Experiment gives undoped GaP (zincblende, F-43m) a band gap of 2.3 eV (300 K).
Q: What does PBE0 give for Mg substituting for Ga in GaP [P3m1] (1 in 18)?
A: The calculated widest gap in the density of states around EF is 1.734 eV, the calculated energy gap between occupied and unoccupied states is 0.611 eV, the M_tot per cell is 1 μB and the maximum atom-resolved spin moment is 0.047 μB.

Task: estimate the hybrid DFT (HSE06) result for the (100) surface of rutile vanadium dioxide (11.3 Å thick layer).
Answer: total magnetic moment per atom 0.33 μB/atom

Task: estimate the DFT-PBEsol result for a neutral Al vacancy in CoNi3Al4 [Im-3m] (32-atom cell).
Answer: mean radial displacement of the defect's first coordination shell (positive outward) -0.010 Å and largest displacement magnitude among host-lattice atoms 0.036 Å

Q: What does RPBE give for Lu6TaNbO14 [C2/m]?
A: The calculated energy gap is 2.87 eV.

Q: What does DFT-PBE give for the (100) surface of WMo5 [P2/m] (5.4 Å thick layer)?
A: The calculated energy gap is 0.00 eV.

Experiment gives Te (P3121) an ionisation energy of 4.9 eV (photoemission threshold).
Task: estimate the DFT-PBE result for the (10-11) surface of trigonal tellurium (9.5 Å thick layer).
Answer: ionization energy 4.48 eV

Q: What does RPBE give for Sc3GaIn2N6 [Pm]?
A: The effective mass of electrons is 0.29 m_0.

Task: estimate the r2SCAN+rVV10 result for a Te_I center in InVP2I2 [P-6m2] (on 1 of 8 sublattice sites).
Answer: near-Fermi-level density of states (DOS, window half-width ≈ 0.4 eV) 0.499 states/eV per atom

Task: estimate the DFT (r2SCAN) result for InSn [I-4m2].
Answer: near-Fermi-level density of states (DOS, window half-width ≈ 0.4 eV) 0.493 states/eV per atom

Task: estimate the PBE0@PBE result for a free-standing 2D crystal of MoSSe [P6_3mc] (3 ML) (remark: doubtful).
Answer: ionization energy 4.37 eV

Task: estimate the optB86b-vdW result for a sheet of Sn3GeSe8 [P-3m1] (1 layer).
Answer: calculated smallest valence-to-conduction band gap at the same k-point 0.504 eV

Task: estimate the DFT-PBE result for a Cu_Ru center in zirconium ruthenium phosphide (ZrRuP) [P31m] (on 1 of 9 sublattice sites).
Answer: near-Fermi-level density of states (DOS, window half-width ≈ 0.4 eV) 0.510 states/eV per atom